Simulation summary

| Formula | Space group | Case | Functional | Remark | Isotropic hyperfine coupling constant of ⁶⁷Zn [MHz] | Zn-67 anisotropic HFCC A_dip (A∥ = A_iso + 2A_dip) [MHz] |
|---|---|---|---|---|---|---|
| InGaZnO4 | P2/m | Hf on In's site next to a vacancy of Zn, Ga and Zn ordered in rows, charge 0, spin 1/2, on the In site with 6 O at a mean 2.19 Å, about C1 symmetry, nucleus: Zn with 4 O at 1.97 to 1.99 Å, 1.99 Å from the atom with the most spin | PBEsol on HSE06 geometries | this charge is never the stable one; the isotropic part lacks core polarization | -14.1 | -1.65 |